First-principles data

Within VASP (PBE), a dilute solid solution of antimony in copper at 540 °C is found to have a solute–vacancy binding energy of 0.511 eV, a solute relaxation volume (ΔV_rel) of 12.3 Å³, an impurity diffusion activation energy of 1.40 eV and a log₁₀ D_solute (cm²/s) of -10.70. Within PBEsol, Sb in Ag at 440 °C and −1.5 GPa (remark: positive pressure is hydrostatic tension) is found to have a solute–vacancy binding energy of 0.231 eV, an exchange barrier Eex of 0.525 eV and a jump attempt frequency of 2.10 THz.